DFT results

crystal, space group, case, method, E_surf of the energetically preferred (112) termination in the Ga-rich limit [J/m²]
Ta2Ga3Al3, P-4m2, "face: (1 1 2), rich: Ga", r²SCAN, 1.37